First-principles data

When hexagonal CoIrV in P6₃/mmc, hexagonal is calculated with HSE06, the D(E) averaged from about 0.4 eV below to about 0.4 eV above EF is 0.473 states/eV per atom. We ran PBEsol on the (001) surface of Pt8Sn in I4/mmm (5.9 Å film) and found that its surface energy per unit area is 2.0 J/m^2. We ran PBEsol on the (110) facet of orthorhombic LuYS₃ in Cmcm, orthorhombic (10.7 Å thick film) and found that its ionization potential (IP) is 5.3 eV. When I substituting for Br in a sheet of C3NH5Br (16.7% I) is calculated with r²SCAN (remark: doubtful), the conduction band minimum below the vacuum level is 2.9 eV. When Hf substituting for Ta in tetragonal RhTaZr₂ in P4/mmm, tetragonal (1 out of 8) is calculated with HSE06, the D(E) averaged from about 0.4 eV below to about 0.4 eV above EF is 0.664 states/eV per atom. When Ga substituting for Co (site 2 of 2) in C14 Co₂Ta in P6₃/mmc, hexagonal (x_Ga = 12.5%) is calculated with r²SCAN, the D(E) averaged from about 0.4 eV below to about 0.4 eV above EF is 1.061 states/eV per atom, the spin polarisation near the Fermi level is -17.51 %, the total magnetization of the cell is 12.48 μ_B and the maximum atom-resolved spin moment is 1.748 μ_B. When La5Pd2Ga in Fmmm is calculated with r²SCAN+SOC, the D(E) averaged from about 0.4 eV below to about 0.4 eV above EF is 1.033 states/eV per atom. When Cl substituting for O (site 3 of 4) in monoclinic ZrSrGe₂O₇ in C2, monoclinic (1 out of 21) is calculated with optB88-vdW, the total magnetization of the cell is 1 μ_B and the maximum atom-resolved spin moment is 0.372 μ_B. We ran HISS on the (112̄0) facet of hexagonal Au₄LaBa in P6/mmm, hexagonal (9.5 Å thick film) and found that its D(E) averaged from about 0.2 eV below to about 0.2 eV above EF is 0.433 states/eV per atom. When hexagonal Al₃CoTi₂ in P6₃/mmc, hexagonal is calculated with PBEsol, the enthalpy of formation is -0.4 eV per atom. When orthorhombic SnZr₂La in Cmcm, orthorhombic is calculated with PET-OMat-S (machine-learned potential), the softest optical mode frequency at q = 0 (negative if unstable) is 53.60 cm-1. We ran r²SCAN on S substituting for O in cubic La₂CaO₄ in Fd3̄m, cubic (1 out of 32) (remark: doubtful) and found that its substitutional energy is 2.1 eV. When tetragonal Ni₂Fe in I4₁/amd, tetragonal is calculated with MACE-MPA-0 (machine-learned potential), the softest optical mode frequency at q = 0 (negative if unstable) is 102.4 cm-1. We ran r²SCAN+D3(BJ) on monoclinic Ge₃AsP₂ in C2/m, monoclinic and found that its enthalpy of formation is 0.0 eV per atom. When the (100) facet of tetragonal CrCuSr₂O₃S in P4/nmm, tetragonal (7.7 Å thick film) is calculated with PBEsol, the maximum atom-resolved spin moment is 2.342 μ_B. We ran PBEsol on the (100) facet of tetragonal Sn₄FeMn in I422, tetragonal (6.5 Å thick film) and found that its total magnetic moment per atom is 0.7 Bohr magnetons per atom.